Computed values

The point defect F_O (next to 1 B and 1 P) in BaBPO₅ (space group P3₁21) (sublattice concentration 1/15) was studied in DFT (r2SCAN), where its net spin moment of the cell equals 1 μB and its largest spin moment on one atom equals 0.320 μB. Hf substituting for Ta in Ta2Nb2Ru (space group I4/mmm) (1 in 10) was studied in r²SCAN+SOC (remark: doubtful: it includes the strain energy of another functional's geometry), where its substitution energy equals -0.19 eV.